Crystal & Case & Theory & Remark & Impurity segregation energy from substitutional solution in bulk iridium, energetically most favourable site (negative if bound) [eV] \\
\hline
Ti at the Σ7 symmetric tilt GB with (321) boundary plane and [-111] rotation axis in fcc Ir & one solute per 0.83 nm² of boundary area & r2SCAN meta-GGA & this method missed its lab check & -0.03 \\